Computed values

According to CCSD(T)//PBE0-D3(BJ), the gas-phase reaction AlH2(NCO) → AlH2 + NCO (remark: not checked against measurements) has a BDE at 298 K of 518.1 kJ mol⁻¹.
According to r2SCAN+rVV10, rock-salt MgO with 2 Be for Mg in 16 formula units (one quasi-random cell, (111) film at -2% biaxial strain, space group P1) (remark: not checked against measurements) has an average Be–ligand bond length of 1.643 Å, a shortest nearest-neighbour bond length at Be sites of 1.600 Å, an effective coordination number (ECN) of beryllium of 3, a Δr_max(Be) from the ideal site of 0.69 Å, an average Mg–ligand bond length of 2.062 Å and a shortest nearest-neighbour bond length at Mg sites of 1.977 Å.
At the PBE0-D3(BJ)//ωB97X-D3(BJ) level, the polar dissociation of an isolated SnOI2 molecule by electron impact to isomerized SnOI⁺ and I⁻ (remark: not checked against measurements) shows a thermochemical threshold E_th(0 K) of 6.53 eV.
According to RPBE//rev-vdW-DF2, the reaction Pt(CH3)(Cp)* → Pt(CH3)* + (Cp)* on Si-terminated PtSi(011) (axes b < a < c) (remark: this method puts whole depositions too far uphill; the surface itself rearranges) has a reaction energy with each species adsorbed separately of -0.79 eV.
According to r2SCAN ΔSCF on r2SCAN+rVV10 geometries, an O atom (bonded to O and Al of the surface; accepting an H bond from O) of adsorbed atomic O on a-Al2O3 (7.2 OH/nm²) (areal coverage of 0.90 per square nanometer) (remark: one small patch, and a learned potential made the glass; the surface is metastable, as it has a lower form; at best metastable, as a reacted form is lower; a bond of the surface opens; less sure, as electrons probably drifted into a level that the hole pulls down) has a binding energy E_b of the oxygen 1s level with respect to the vacuum level of the surface without adsorbates (calibrated to one measured line) of 537.49 eV, an O 1s binding energy shift relative to the substrate peak of 1.46 eV and an O 1s XPS shift due to final-state effects, measured from the substrate's own peak of -0.28 eV.
According to r2SCAN+rVV10, acetylacetone (enol) adsorbed on amorphous SiO2 with 4.1 F per nm² (coverage 0.69 per nm², intact) (remark: one small patch, and a learned potential made the glass; the surface is metastable, as it has a lower form) has a total Bader charge summed over the adsorbate atoms, net of nuclear charge of 0.02 e and an adsorbate-induced shift of the vacuum level of -0.43 eV.
According to r2SCAN-D4//ωB97X-D3(BJ), gaseous NCl3 (name: nitrogen trichloride) (remark: not checked against measurements) has an adiabatic ionization energy of 9.41 eV, a vertical electron affinity (VEA) of 1.30 eV, an EA_ad (anion greatly elongated) of 2.72 eV and a negative-ion vertical detachment energy (ion considerably stretched) of 3.63 eV.
At the DFT (LDA) level, a SrTiO3/SrHfO3 superlattice (perovskite structure, (001) orientation) (1 and 1 cation planes in turn, stress-free, space group Pc, pseudocubic axes a ≤ b, single domain at 0 K and fixed strain) (remark: the same calculation in r2SCAN+rVV10 missed its lab check; the cell is polar, so this may be a frozen ferroelectric's response; its symmetry isn't settled; omits the quantum motion that keeps real SrTiO3 non-polar) shows a min. principal dielectric constant (static) of 41.9, a middle eigenvalue of the static dielectric tensor of 59.9 and a lower bound on the highest principal static permittivity of 64.
At the PBEsol ΔSCF on r2SCAN+rVV10 geometries level, a P atom (in PH2; bonded to 2 H, and to 3 Co of the surface) of reacted PH3 (split into PH2 (on Co) and H (on Co)) on uncovered (0001) face of cobalt (areal coverage of 1.19 per square nanometer) (remark: not checked against measurements; other products may be lower) shows a P 2p3/2 BE shift from P with 3 bonded H neighbors in PH3 vapor (WF of the adsorbate-free surface added) of -2.37 eV.
At the RPBE//rev-vdW-DF2 level, SiHCl adsorbed on Si-terminated ZrSi2(021) (axes c < a < b) (remark: the same calculation in rev-vdW-DF2 missed its lab check; some starts fell apart, so it may be short-lived) shows a formation energy referenced to gas-phase SiH4, HCl and H2 of -1.13 eV.
According to HSE06 on r2SCAN geometries, an O atom (bonded to 1 In and 3 Zn at 1.95 to 2.09 Å) in amorphous In-Ga-Zn oxide (In:Ga:Zn = 1:1:4) (defect-free, quenched sample 3) (remark: such values missed their lab check; a learned potential made the glass) has a ¹⁷O QCC (C_Q) of 4.51 MHz.
At the r2SCAN + Landauer transport level, N at the asymmetric 52.2° grain boundary (3 -4 0)/(2 -11 10) (Σ75) in CsCl-type RuAl (lowest arrangement found, 3.0 solute atoms per nm²) (remark: this method missed its lab check on pure metals' clean boundaries; the solute changed the boundary's structure; a lower structure may exist) shows a solute contribution to the specific grain boundary resistance of 0.368 fΩ m², a specific resistance (resistance × area) of 1.71 fΩ m², a mean electron reflection probability for incidence from the (3 -4 0) grain of 69.9 %, a mean electron reflection probability for incidence from the (2 -11 10) grain of 70.0 % and an areal Landauer conductance of 0.4092 ×10¹⁵ S/m².